Computed values

Al6CuRh5(001) (space group Immm, No. 71), 6.4 Å slab by vdW-DF3-opt1 (remark: doubtful: it includes the strain energy of another functional's geometry) => γ_surf 1.81 J/m²